Calculated properties

a free-standing ZrO2 slab (parent phase: monoclinic P21/c, orientation: (010), cation layers: 6) (surface loading of 1 HCl for every 27 Å² of each face) was studied in r²SCAN+rVV10 (remark: not checked against measurements), where its surface energy (mean of both faces, relative to the crystal and free HCl at 0 K) equals 0.82 J/m2, its energy relative to the bulk monoclinic (P21/c) phase and free HCl at 0 K equals 229.4 meV per cation and its energy change from the bare film (per HCl taken up, negative if favorable) equals -1.303 eV. an antipolar o-Hf0.5Zr0.5O2 (100) film (Pbca, freestanding, 6 cation layers thick) (indexing cell: 10.0 × 5.2 × 5.1 Å, cation order: alternating Hf/Zr planes, biaxial strain: -1.5%, adsorbates: none) was studied in LDA on r²SCAN+rVV10 geometries (remark: not checked against measurements), where its surface energy (mean of both faces, relative to the equally strained crystal) equals 2.24 J/m2, its energy relative to the bulk monoclinic (P21/c) phase without strain equals 623.3 meV per cation, its energy of the equally strained crystal that it was cut from relative to the bulk monoclinic (P21/c) phase without strain equals 24.4 meV per cation and its magnitude of the difference between its faces' vacuum levels equals 0.32 eV. Within one-shot HSE06 on r²SCAN+rVV10 orbitals and geometries, an unsupported 5-cation-layer HfO2 (101) slab cleaved from the tetragonal P42/nmc phase (3.6 × 3.6 × 5.2 Å cell setting, +3% equibiaxial strain, adsorbate-free, no symmetry breaking allowed) (remark: not checked against measurements; keeps its phase only while its symmetry is held) is found to have a surface energy (mean of both faces, relative to the equally strained crystal) of 1.44 J/m2 and an energy relative to the bulk monoclinic (P21/c) phase without strain of 614.7 meV per cation.